We ran rev-vdW-DF2 on the reaction CH3OH* → CH3* + OH* on Rh(211) precovered with 1.7 (EtCp) per nm² (1.78 nm² cell) (remark: a lower path, on which other bonds change too, may exist) and found that its carbon-oxygen distance in the activated complex (bond being broken) is 2.08 angstrom, its magnitude of the imaginary vibrational wavenumber at the saddle point, slab kept rigid is 539 1/cm, its net adsorbate charge at the transition state from Bader analysis is -0.24 e and its ΔZPE‡ (forward) is -0.12 eV. When one O2 molecule on free-standing monolayer 1H-MoS2 with one Mo vacancy is calculated with RPBE-D3(0) on r2SCAN+rVV10 geometries (remark: r2SCAN+rVV10 missed its lab check on the few such cases measured; one such state, which may not be the lowest), the dissociative adsorption energy E_ads,diss, referenced to the gas-phase molecule is -0.92 eV. When a Mo atom (bonded to 6 F, and to O of the surface) of intact adsorbed MoF6 on fluorinated wurtzite ZnO(10-10) slab, 11.9 F per nm² (coverage 0.75 per nm²) is calculated with r2SCAN on r2SCAN+rVV10 geometries (remark: the surface is metastable, as it has a lower form; partly dissociated, with a bond stretched by over 18%; at best metastable, as a reacted form is lower; a bond of the surface opens; less sure, as electrons probably drifted into a level that the hole pulls down), the Bader atomic charge q(Mo) in the core-hole final state, hole charge counted is 2.71 e and the screening electrons gained by the adsorbate with the core hole (Bader count, which overstates charge transfer) is 0.73. When Al/1T-PtSe2 monolayer (single adatom) is calculated with transition-state theory on HSE06//r2SCAN+rVV10 with r2SCAN+rVV10's prefactor (remark: the same calculation in r2SCAN+rVV10 missed its lab check on barriers; the program warned about an electronic state; may depend on the cell and k-mesh), the site-to-site jump frequency per path along the easiest direction at 25 °C is 9e+08 s⁻¹, the site-to-site jump frequency per path along the easiest direction at 100 °C is 5.2e+09 s⁻¹, the site-to-site jump frequency per path along the easiest direction at 250 °C is 3.9e+10 s⁻¹ and the site-to-site jump frequency per path along the easiest direction at 400 °C is 1.2e+11 s⁻¹.